[RPBE] fcc NbH2, uniaxially strained by +1.2% along [001]: ρ0λ within the basal plane = 8.312 10⁻¹⁶ Ω m², ρλ along the c-axis = 7.635 10⁻¹⁶ Ω m²
[DFT (LDA)] Mo (Im-3m), +1.6% biaxial strain in the (001) plane: ρ0λ within the basal plane = 6.062 10⁻¹⁶ Ω m², ρλ along the c-axis = 5.835 10⁻¹⁶ Ω m²
[DFT-PBEsol] SnCuPdSb (P3m1): ρ0λ within the basal plane = 9.158 10⁻¹⁶ Ω m², ρλ along the c-axis = 13.00 10⁻¹⁶ Ω m²
[DFT-PBEsol] WHfC2 (P-3m1): ρ0λ within the basal plane = 13.56 10⁻¹⁶ Ω m², ρλ along the c-axis = 11.39 10⁻¹⁶ Ω m²
[WC] hcp Cd: ρ0λ within the basal plane = 13.40 10⁻¹⁶ Ω m², ρλ along the c-axis = 10.43 10⁻¹⁶ Ω m²
[DFT-r2SCAN] hcp Sc (P63/mmc), at 4.5 GPa: ρ0λ within the basal plane = 14.05 10⁻¹⁶ Ω m², ρλ along the c-axis = 4.942 10⁻¹⁶ Ω m²
[DFT-PBEsol] VAlC2 (R-3m), at the lattice parameters of AlNbC2: ρ0λ within the basal plane = 14.77 10⁻¹⁶ Ω m², ρλ along the c-axis = 15.42 10⁻¹⁶ Ω m²
[DFT-r2SCAN] WHfCN (P3m1): ρ0λ within the basal plane = 10.78 10⁻¹⁶ Ω m², ρλ along the c-axis = 130.4 10⁻¹⁶ Ω m²
[DFT-r2SCAN] NiAs-type ScTe (P63/mmc), -1.2% uniaxial strain along [0001]: ρ0λ within the basal plane = 31.11 10⁻¹⁶ Ω m², ρλ along the c-axis = 12.40 10⁻¹⁶ Ω m², elastic strain energy = 0.522 meV per atom, uniaxial stress (tension positive) = -0.649 GPa
[DFT-PBEsol] β-brass (ZnCu), under biaxial strain of +2% in the (111) plane: ρ0λ within the basal plane = 7.140 10⁻¹⁶ Ω m², ρλ along the c-axis = 7.035 10⁻¹⁶ Ω m², elastic strain energy = 8.011 meV per atom, mean in-plane normal stress in the tension-positive convention = 5.286 GPa
[DFT-PBEsol] HfWVC3 (P3m1): ρ0λ within the basal plane = 9.950 10⁻¹⁶ Ω m², ρλ along the c-axis = 13.51 10⁻¹⁶ Ω m², Poisson's ratio νH in the Hill approximation = 0.241, aggregate compressional wave velocity VP = 6.913 km s⁻¹, polycrystalline transverse sound velocity = 4.037 km s⁻¹, Debye temperature ΘD from the average sound velocity = 611.8 K
[DFT-PBEsol] tetragonal Pt2Si, +3% (001) biaxial strain, out-of-plane dimension fixed: ρ0λ within the basal plane = 17.06 10⁻¹⁶ Ω m², ρλ along the c-axis = 6.638 10⁻¹⁶ Ω m², elastic strain energy = 43.19 meV per atom, mean in-plane normal stress in the tension-positive convention = 13.83 GPa
[DFT-r2SCAN] Ta (Im-3m), under biaxial strain of +1.5% in the (001) plane: ρ0λ within the basal plane = 4.531 10⁻¹⁶ Ω m², ρλ along the c-axis = 4.152 10⁻¹⁶ Ω m², elastic strain energy = 5.333 meV per atom, mean in-plane normal stress in the tension-positive convention = 3.308 GPa
[DFT (LDA)] rock-salt NbC (Fm-3m), -0.75% uniaxial strain along [001]: ρ0λ within the basal plane = 7.039 10⁻¹⁶ Ω m², ρλ along the c-axis = 6.910 10⁻¹⁶ Ω m², elastic strain energy = 1.417 meV per atom, uniaxial stress (tension positive) = -5.497 GPa
[DFT-PBE] TaAl (P4/mmm): ρ0λ within the basal plane = 15.69 10⁻¹⁶ Ω m², ρλ along the c-axis = 9.294 10⁻¹⁶ Ω m²
[DFT-r2SCAN] MgSrSi (P-6m2), at the lattice parameters of SrAlSi: ρ0λ within the basal plane = 40.26 10⁻¹⁶ Ω m², ρλ along the c-axis = 70.60 10⁻¹⁶ Ω m²
[DFT-PBEsol] Zr2HfCN2 (P3m1): ρ0λ within the basal plane = 8.575 10⁻¹⁶ Ω m², ρλ along the c-axis = 9.264 10⁻¹⁶ Ω m², Poisson's ratio νH in the Hill approximation = 0.222, aggregate compressional wave velocity VP = 7.347 km s⁻¹, polycrystalline transverse sound velocity = 4.393 km s⁻¹, Debye temperature ΘD from the average sound velocity = 632.5 K
[DFT-PBEsol] NbTi2CN2 (I4mm): ρ0λ within the basal plane = 6.210 10⁻¹⁶ Ω m², ρλ along the c-axis = 16.08 10⁻¹⁶ Ω m², Poisson's ratio νH in the Hill approximation = 0.226, aggregate compressional wave velocity VP = 9.409 km s⁻¹, polycrystalline transverse sound velocity = 5.599 km s⁻¹, Debye temperature ΘD from the average sound velocity = 858.5 K
[DFT-r2SCAN] HfTaN2 (P-3m1): ρ0λ within the basal plane = 8.222 10⁻¹⁶ Ω m², ρλ along the c-axis = 18.42 10⁻¹⁶ Ω m²
[DFT-PBE] Ir, under biaxial strain of +3% in the (001) plane: ρ0λ within the basal plane = 3.599 10⁻¹⁶ Ω m², ρλ along the c-axis = 4.093 10⁻¹⁶ Ω m²
[DFT-PBEsol] CaC2-type YC2, at 6 GPa: ρ0λ within the basal plane = 11.16 10⁻¹⁶ Ω m², ρλ along the c-axis = 7.867 10⁻¹⁶ Ω m²
[WC] Pd, under biaxial strain of +2.25% in the (001) plane: ρ0λ within the basal plane = 4.137 10⁻¹⁶ Ω m², ρλ along the c-axis = 4.177 10⁻¹⁶ Ω m², elastic strain energy = 5.864 meV per atom, mean in-plane normal stress in the tension-positive convention = 2.520 GPa
[DFT-PBEsol] hexagonal close-packed Re, under biaxial strain of -2.4% in the (0001) plane: ρ0λ within the basal plane = 6.479 10⁻¹⁶ Ω m², ρλ along the c-axis = 4.060 10⁻¹⁶ Ω m², elastic strain energy = 45.96 meV per atom, mean in-plane normal stress in the tension-positive convention = -21.86 GPa
[DFT-r2SCAN] Au2Sc (I4/mmm): ρ0λ within the basal plane = 16.12 10⁻¹⁶ Ω m², ρλ along the c-axis = 17.22 10⁻¹⁶ Ω m²